crystal, space group, case, functional, remark, result
monoclinic HfO2, -, "C_O-Sn_Hf pair, on the O site with 3 Hf neighbours at a mean 2.08 Å, net spin 0 μB at charge +2 and 1 μB at charge +1, in a metastable form at charge +1", HISS, it has rearranged away from the named sites; one charge is never the lowest (negative U); the host also self-traps holes; such values missed their lab check, emission width at 0 K (hole capture at charge +1) 0.50 eV
quartz-type GeO2, -, P_O, DD-RSH-CAM, not converged with the cell's size; the carriers may be the host's own; a charge may not be stable; the host's gap may be too wide; this method missed its lab check, transition level above valence band (+6/+3) 2.88 eV; transition level below conduction band (+6/+3) 5.50 eV
"IrCl3* on B-precovered Ir(111), 21.3 B nm⁻²", -, 1.03 nm² cell, r2SCAN+rVV10//rev-vdW-DF2, the same calculation in rev-vdW-DF2 missed its lab check on clean surfaces; the surface itself rearranges; it may split as it lands; the search may have missed a lower arrangement of the layer, adsorption energy (negative if bound) -5.94 eV
"H-covered 4H-SiC(11-20) (bare starting surface, 18.6 H nm⁻²)", -, "removal of one surface atom as SiH4(g), 1.07 nm² cell", HSE06//r2SCAN+rVV10, "not checked against measurements; a rebuilt layer, which a real surface needn't reach; an upper bound", "removal energy (at the easiest site found, with any ligands taken from the surface) 3.06 eV"
"SiH2I2(ads) → SiH2I(ads) + I(ads) on Si-terminated tetragonal MoSi2(112), (CH3)3CN-precovered at 2.4 nm⁻²", -, 1.65 nm² cell, harmonic transition-state theory on RPBE//rev-vdW-DF2, "the reactant is unbound in this method, so this means little", log10 of the forward rate constant in s⁻¹ (200 °C) -3.4; log10 of the forward rate constant in s⁻¹ (300 °C) -0.7; log10 of the forward rate constant in s⁻¹ (400 °C) 1.3
dissociation of adsorbed CH3CH2OH into adsorbed CH3CH2O and H on (CH3)3CN-precovered Mo(110) (2.9 (CH3)3CN per nm²), -, 1.75 nm² cell, RPBE//rev-vdW-DF2, "the reactant is unbound in this method, so this means little", activation barrier from the adsorbed reactant 0.57 eV
amorphous MgSiO3 with one added La atom, -, mean over cells' lowest sites, DD-PBE0 on r2SCAN geometries, "not checked against measurements; a learned potential made the glass; a charge between them is left out, as it didn't stay on the guest", transition level above valence band (+3/+1) 5.71 eV
Au, Fm-3m, "vacancy-mediated migration of Ir, on Au's site, paired with a vacancy of Au", RPBE on r2SCAN geometries, the same calculation in r2SCAN missed its lab check on differences between solutes, activation energy of diffusion with equilibrium vacancies 1.70 eV; activation energy of diffusion at a fixed vacancy concentration 1.42 eV
clean silicon (100) surface with p(2×2) dimer buckling, -, "band of the N-C stretch of CH3 bonded to N (mixed with the N-C stretch of CH2 bonded to C and N; rock of CH3 bonded to N; the higher in wavenumber of 2 such; one mode per cell) at the reacting site after the step Hf(NEtMe)4 → Hf(NEtMe)3* + NEtMe*, 1.2 nm² cell", PBEsol, the product may have lower forms, mean length of the stretching bonds 1.439 Å
zircon (ZrSiO4), -, "P_Si-V_Si pair, charge -3, atom: O with 1 P at 1.55 Å and 2 Zr at 2.20 to 2.39 Å, 1.5 Å from the defect", r2SCAN ΔSCF, such values missed their lab check, core-level O 1s binding-energy shift (relative to the perfect crystal) 0.39 eV; initial-state part of the O 1s shift (relative to the perfect crystal) 0.21 eV; final-state (screening) part of the O 1s shift (relative to the perfect crystal) 0.18 eV
ordered Ga0.25Al0.75P, P-43m, "Ni_i, an ordered alloy", G₀W₀@r2SCAN + r2SCAN relaxation energies, a lower state may be missing; less sure for a partly filled d or f shell; not converged with the cell's size; not checked against measurements, transition level above valence band (+1/0) 1.00 eV
amorphous Al2SiO5, -, "one Ne atom, at one cell's lowest site, centred 2.62 Å from the nearest atom of the undisturbed glass, closest contact Ne to O 2.66 Å", r2SCAN+rVV10, not checked against measurements; a learned potential made the glass, "solution energy (from the free gas, negative if bound) -0.12 eV; zero-point correction to the solution energy 0.02 eV"
gaseous SeO2(OH), -, name: hydroxodioxoselenium, binary-encounter-Bethe (BEB) theory on G0W0 levels//ωB97X-D3(BJ), this method missed its lab check, peak total electron-impact ionization cross section 8.26 Å²
A-La2O3, -, "Y_La-O_i pair, charge -1, spin 1/2, about Cs symmetry, nucleus: La with 7 O at 2.35 to 2.73 Å, 3.93 Å from the atom with the most spin", PBEsol on HSE06 geometries, this charge is never the stable one; the isotropic part lacks core polarization, isotropic ¹³⁹La hyperfine coupling a 23.3 MHz; axial ¹³⁹La hyperfine coupling b (A∥ = a + 2b) 12.2 MHz
the gas-phase dissociative ionization e⁻ + NbCl4(NEtMe) → NbCl4⁺ + NEtMe + 2 e⁻, -, -, r2SCAN-D4//ωB97X-D3(BJ), not checked against measurements, thermochemical threshold energy at 0 K 10.05 eV
"clean (010) face of orthorhombic NiSi (Pnma, shortest axis b)", -, "Cl atom (bonded to Si) of intact adsorbed SiCl2, coverage 0.89 per nm²", RPBE ΔSCF on r2SCAN+rVV10 geometries, "its lab check passed, but had no case like this; the thin slab distorts; the surface is metastable, as it has a lower form; at best metastable, as a reacted form is lower", "core-level Cl 2p3/2 binding energy (from the Fermi level, calibrated to one measured line) 199.15 eV"
polar orthorhombic (Pca21) ZrO2 with Se on 3.12% of the anion sites, -, "stress-free, Zr32O62Se2 cell, uniform polarization reversal with the polar and spacer layers swapping roles", HSE06 on r2SCAN+rVV10 geometries, not checked against measurements, switching barrier 72.9 meV per formula unit
2H-MoTe2, P63/mmc, "Er on Mo's site, with chemical potentials relative to the elements of 0 eV for Er and 0 eV for Mo", r2SCAN+rVV10 with HSE06 band edges, the guest's 4f shell is frozen; not checked against measurements, formation energy with Fermi level at valence band top (charge 0) -0.72 eV; formation energy with Fermi level at valence band top (charge -1) -0.25 eV; formation energy with Fermi level at valence band top (charge -2) 0.55 eV; formation energy with Fermi level at valence band top (charge -3) 1.62 eV; formation energy with Fermi level in mid gap -0.84 eV
amorphous phase of In-Ga-Zn-O with 1:1:2 cation stoichiometry, -, O vacancy holding one H (charge -1; with two electrons trapped on metals), r2SCAN, "not checked against measurements; a learned potential made the glass; without the cell's charged background, about 0.2 eV higher per unit of positive charge; with the core hole its sign may differ; most sites may ionize in a larger cell; some sites include a lasting rearrangement of the glass; most sites are probably less stable than at charge +1", "initial-state O 1s binding-energy shift (averaged over the O within 4 Å of the defect, relative to the same atoms without it, mean over 29 sites) -0.06 eV; initial-state O 1s binding-energy shift (averaged over the O within 4 Å of the defect, relative to the same atoms without it, lowest of 29 sites) -0.22 eV; initial-state O 1s binding-energy shift (averaged over the O within 4 Å of the defect, relative to the same atoms without it, highest of 29 sites) 0.18 eV"
subsurface interstitial F under the Al-terminated Al3Ti(110) surface, -, "the most weakly bound atom of an adsorbed layer of 5.7 F atoms/nm² (4 per cell), with the others left on the surface, most stable site up to 2.15 Å deep", rev-vdW-DF2, -, "largest displacement of a host atom (in the cell, from all its F atoms together) 1.22 Å; strain energy of the host lattice (in the cell, from all its F atoms together) 1.29 eV"
bare ZnO(10-10) in the wurtzite structure, -, "ordered monolayer of the carboxylic acid C19H38O2 (R-COOH → RCOO* + H*, R = octadecyl, H* on a surface anion)", optB88-vdW on rev-vdW-DF2 geometries, this kind of calculation missed its lab check, "packing density with the lowest energy per molecule (out of 2.98, 3.98 and 4.47) 2.98 molecules/nm²"
a-ZrF4, -, "reaction Zr* + 4 F* + pyridine(g) → Zr vacancy + ZrF4(py)(g) (py = pyridine) at a top Zr atom (originally bonded to 6 F), 1.39 nm² cell", ωB97M-V//r2SCAN+rVV10, not checked against measurements; one site of one small amorphous model, overall reaction energy per atom removed 1.85 eV
clean (110)-oriented GaAs surface, -, "surface Ga atom (bonded to 3 As, and to O of the adsorbate; 0.3 Å below the adsorbate-free surface's top heavy atom) beside intact adsorbed AlMe2(OiPr), coverage 0.74 per nm²", r2SCAN on r2SCAN+rVV10 geometries, -, "Bader charge of Ga (ground state) 0.92 e; Bader charge of Ga (with the core hole, counting its charge) 0.89 e"
Cu, Fm-3m, "interstitial Br, another low site, Br next to 7 Cu, 1.57 Å from the nearest ideal Cu site", r2SCAN, -, shortest Br-Cu distance 2.22 Å
TaAl3, I4/mmm, "D022 structure, in tension along [101], other stresses relaxed", r2SCAN, -, "shortest Ta-Al distance (among the unstrained crystal's neighbours, at the highest stress) 2.72 Å; longest Ta-Al distance (among the unstrained crystal's neighbours, at the highest stress) 3.35 Å; shortest Al-Al distance (among the unstrained crystal's neighbours, at the highest stress) 2.66 Å; longest Al-Al distance (among the unstrained crystal's neighbours, at the highest stress) 3.26 Å"
"Ru(0001), with a full layer of H in fcc hollows", -, "F atom (bonded to C; one of 3 alike) of intact adsorbed CF3, coverage 0.99 per nm²", PBEsol ΔSCF on r2SCAN+rVV10 geometries, "not checked against measurements; at best metastable, as a reacted form is lower", "core-level F 1s binding-energy shift (relative to F bonded to H in gaseous HF, after adding the adsorbate-free surface's work function) -3.27 eV"
amorphous In-Ga-Zn oxide (In:Ga:Zn = 1:4:1), -, "O atom (bonded to 3 Ga; 3.50 Å from the defect) at interstitial H (charge +1; as a hydroxyl; nearest metals Zn at 2.5 Å, Ga at 2.5 Å, Ga at 2.6 Å, Zn at 2.6 Å and Ga at 2.7 Å)", LAK on r2SCAN geometries, "such values missed their lab check; a learned potential made the glass; the sign means little, as η is near 1", quadrupole coupling C_Q of ¹⁷O 5.26 MHz
reaction CoCp2* → Co(Cp)* + (Cp)* on Co/Si-terminated CoSi(100) precovered with 6.4 Cl per nm², -, 1.56 nm² cell, RPBE//rev-vdW-DF2, "includes a transfer of charge that depends on the cell, and is probably overstated; DFT didn't follow the whole path", activation barrier from the adsorbed reactant 3.10 eV
TiTaN2, I41/amd, "diffusion of N-site Cd via N vacancies, an ordered alloy", RPBE on r2SCAN geometries, the same calculation in r2SCAN missed its lab check; diffusion in real samples may be far faster, activation energy of diffusion with equilibrium vacancies (against N2) 3.20 eV
pristine AlN(11-20), -, "reaction AlCl3(g) → AlCl2* + Cl* (dissociative adsorption; AlCl2 goes to the N atom and Cl to the Al atom) at two bonded surface atoms (bare Al and bare N), 1.07 nm² cell", transition-state theory on rev-vdW-DF2//r2SCAN+rVV10, r2SCAN+rVV10 missed its lab check on barriers, "log10 of the rate of crossing the barrier in s⁻¹ (from the gas at 1 Torr, per free site, 1350 °C) 3.2; log10 of the rate of crossing the barrier in s⁻¹ (from the gas at 1 Torr, per free site, 1600 °C) 3.0; log10 of the rate constant of crossing the barrier in s⁻¹ (from the adsorbed state, 1100 °C) 3.1; log10 of the rate constant of crossing the barrier in s⁻¹ (from the adsorbed state, 1350 °C) 4.6; log10 of the rate constant of crossing the barrier in s⁻¹ (from the adsorbed state, 1600 °C) 5.7"
V_N + F near the Si3N4/Si(001) interface, -, 3.7 Å into the amorphous Si3N4 from interface 1, HSE06, one site in one model; this method missed its lab check, transition level above valence band of Si (+2/0) 0.20 eV
h-BN, -, "N_B, net spin 1 μB at charge +1 and 0 μB at charge 0", r2SCAN, such energies were too low in their lab check, vertical emission energy if radiative (electron capture at charge +1) 2.39 eV; vertical photoionization energy (electron release from charge 0) 4.29 eV; vertical emission energy if radiative (hole capture at charge 0) 0.49 eV; vertical photoionization energy (hole release from charge +1) 2.40 eV